Simulation summary

[DFT (r2SCAN)] K₄Mo₅O₁₅(SeO₃)₂·2H₂O (C2): energy separation ΔE to the next valence band = 0.01 eV
[r2SCAN+rVV10] RbCd₃Cl₇ (C2/m): energy separation ΔE to the next valence band = 0.01 eV
[DFT (r2SCAN)] K₃LiBe₂H₈ (P-3m1): energy separation ΔE to the next valence band = 0.36 eV
[DFT (r2SCAN)] Ag₅PS₄Br₂ (Amm2): energy separation ΔE to the next valence band = 0.06 eV
[r2SCAN+rVV10] Ba₂ZnHfSe₅ (Cmc2₁): energy separation ΔE to the next valence band = 0.01 eV
[DFT (r2SCAN)] Mg2RhH5 (P4/nmm): energy separation ΔE to the next valence band = 2.00 eV
[r2SCAN+rVV10] Pt₂BrCl (R3m): energy separation ΔE to the next valence band = 0.73 eV
[r2SCAN+rVV10] tin(IV) selenide (I-42d): energy separation ΔE to the next valence band = 0.11 eV